Calculated properties

Q: What does SevenNet-l3i5 (machine-learned potential) give for Sr$_{2}$PbO$_{4}$ (I4/mmm, #139)?
A: The softest optical mode frequency at q = 0 (negative if unstable) is -56.57 1/cm.

Task: estimate the HSE06 result for MgTiPd$_{2}$ (Fm$\bar{3}$m, #225).
Answer: softest optical mode frequency at q = 0 (negative if unstable) 96.37 1/cm

Q: What does r2SCAN give for Rb$_{2}$PbF$_{2}$Cl$_{2}$ (I4/mmm, #139)?
A: The softest optical mode frequency at q = 0 (negative if unstable) is -56.47 1/cm.

Task: estimate the rVV10 result for YHBrI (P63mc) (at 3 GPa).
Answer: softest optical mode frequency at q = 0 (negative if unstable) 29.28 1/cm

Q: What does SevenNet-0 (machine-learned potential) give for SrSc2O4 (Ama2)?
A: The softest optical mode frequency at q = 0 (negative if unstable) is -42.83 1/cm.

Task: estimate the r2SCAN result for Sr$_{2}$SnO$_{4}$ (P2$_{1}$/m, #11) (using the Sr$_{2}$GeO$_{4}$ cell parameters).
Answer: softest optical mode frequency at q = 0 (negative if unstable) -114.6 1/cm, orientationally averaged electronic relative permittivity ε$_{r}$,∞ 3.385 and mean long-wavelength refractive index 1.840

Task: estimate the r2SCAN result for Na2AgCl3 (Immm).
Answer: softest optical mode frequency at q = 0 (negative if unstable) 62.06 1/cm

Q: What does r2SCAN give for LuInO3 (P21/m) (on the lattice of LuYO3)?
A: The softest optical mode frequency at q = 0 (negative if unstable) is 85.67 1/cm, the orientationally averaged electronic relative permittivity ε$_{r}$,∞ is 3.855 and the mean long-wavelength refractive index is 1.963.

Q: What does CHGNet 0.3.0 (machine-learned potential) give for SnCSi (Imm2, #44) ((001) in-plane biaxial strain of +2.4%, no out-of-plane cell relaxation)?
A: The softest optical mode frequency at q = 0 (negative if unstable) is 71.04 1/cm.

Q: What does PBEsol give for InGa$_{5}$NPSb$_{4}$ (Pmm2, #25)?
A: The softest optical mode frequency at q = 0 (negative if unstable) is 40.25 1/cm.

Q: What does MACE-MPA-0 (machine-learned potential) give for HfRuCoAl (F$\bar{4}$3m, #216)?
A: The softest optical mode frequency at q = 0 (negative if unstable) is 173.1 1/cm.

Q: What does PBEsol give for LiVCoAl (F-43m) (-2.4% biaxial strain in the (001) plane)?
A: The softest optical mode frequency at q = 0 (negative if unstable) is 242.1 1/cm.